We ran harmonic transition-state theory on RPBE//rev-vdW-DF2 on H–N bond scission of NH* to H* + N* over the Si termination of CoSi2(111) and found that its 200 °C forward rate constant, log10(k/s⁻¹) is -3.2, its 300 °C forward rate constant, log10(k/s⁻¹) is -0.4 and its 400 °C forward rate constant, log10(k/s⁻¹) is 1.7.
We ran harmonic transition-state theory on rev-vdW-DF2 on Ti–Br bond scission of TiBr* to Ti* + Br* over the Al termination of Al3Ti(110) (remark: this method missed its lab check on barriers; the program warned about an electronic state; the saddle has no imaginary mode on a rigid slab) and found that its 200 °C forward rate constant, log10(k/s⁻¹) is -0.3, its 300 °C forward rate constant, log10(k/s⁻¹) is 2.0 and its 400 °C forward rate constant, log10(k/s⁻¹) is 3.5.
When Rh(CH2CHCH2)(CO)(a) → Rh(CO)(a) + CH2CHCH2(a), RhAl(110), Al/Rh termination is calculated with harmonic transition-state theory on rev-vdW-DF2 (remark: this method missed its lab check on barriers; close to its periodic image, so may depend on the cell's size), the 200 °C forward rate constant, log10(k/s⁻¹) is 2.3, the 300 °C forward rate constant, log10(k/s⁻¹) is 4.1, the 400 °C forward rate constant, log10(k/s⁻¹) is 5.3 and the log10(k_rev/s⁻¹) at 300 °C, per site at unit coverages is 7.8.
We ran harmonic transition-state theory on optB88-vdW//rev-vdW-DF2 on the decomposition of surface-bound SiH3I to surface-bound SiH2I and hydrogen adatom on Cu(111) (remark: the same calculation in rev-vdW-DF2 missed its lab check on barriers) and found that its 200 °C forward rate constant, log10(k/s⁻¹) is 13.0, its 300 °C forward rate constant, log10(k/s⁻¹) is 13.0, its 400 °C forward rate constant, log10(k/s⁻¹) is 13.1, its log10(k_rev/s⁻¹) at 300 °C, per site at unit coverages is 6.3 and its common logarithm of the reaction probability per molecule striking the surface from the gas at 300 °C is 0.0.
We ran harmonic transition-state theory on RPBE//rev-vdW-DF2 on the reaction Mo(N(CH3)2)2* + H* → Mo(N(CH3)2)* + HN(CH3)2* on Si-terminated Mo3Si(110) (remark: the saddle is only one stage's, and another may be higher; DFT didn't follow the whole path) and found that its log10(kf/s⁻¹) at 200 °C, per site at unit coverages is 6.6, its log10(kf/s⁻¹) at 300 °C, per site at unit coverages is 8.1, its log10(kf/s⁻¹) at 400 °C, per site at unit coverages is 9.2 and its log10(k_rev/s⁻¹) at 300 °C, per site at unit coverages is 7.8.
We ran harmonic transition-state theory on RPBE//rev-vdW-DF2 on the reaction Al(hfac)Cl2* → AlCl2* + hfac* on Al-terminated θ-CuAl2(001) (hfac: hexafluoroacetylacetonate) (remark: DFT didn't follow the whole path) and found that its 200 °C forward rate constant, log10(k/s⁻¹) is 6.4, its 300 °C forward rate constant, log10(k/s⁻¹) is 7.7, its 400 °C forward rate constant, log10(k/s⁻¹) is 8.6 and its common logarithm of the reaction probability per molecule striking the surface from the gas at 300 °C is -4.7.
When the reaction C2H4* → CH2CH* + H* on Si-terminated Mo5Si3(110) is calculated with harmonic transition-state theory on optB88-vdW//rev-vdW-DF2 (remark: the same calculation in rev-vdW-DF2 missed its lab check on barriers), the 200 °C forward rate constant, log10(k/s⁻¹) is 4.7, the 300 °C forward rate constant, log10(k/s⁻¹) is 6.0, the 400 °C forward rate constant, log10(k/s⁻¹) is 7.0, the log10(k_rev/s⁻¹) at 300 °C, per site at unit coverages is 7.0 and the common logarithm of the reaction probability per molecule striking the surface from the gas at 300 °C is 0.0.
When the reaction CH3OH* + F* → CH3O* + HF* on the Ir(111) surface is calculated with harmonic transition-state theory on r2SCAN+rVV10//rev-vdW-DF2 (remark: the same calculation in rev-vdW-DF2 missed its lab check on barriers; a lower minimum lies just before the saddle), the log10(kf/s⁻¹) at 200 °C, per site at unit coverages is 11.3, the log10(kf/s⁻¹) at 300 °C, per site at unit coverages is 11.7 and the log10(kf/s⁻¹) at 400 °C, per site at unit coverages is 12.1.